Simulation summary

- RuCo$_{4}$Ni (Amm2), (110) facet, 4.3 Å film: DFT-HSE06 density of electronic states g(E) within roughly 0.2 eV on either side of the Fermi level 0.212 states/eV per atom, DOS spin polarization near E$_{F}$ 15.23 %, max. atomic spin moment m$_{s}$ 2.296 μB
- Hf$_{2}$S$_{3}$Se (Pm), neutral native sulfur interstitial (S$_{i}$), 24-atom cell: r2SCAN+D3(BJ) largest displacement magnitude among host-lattice atoms 1.062 Å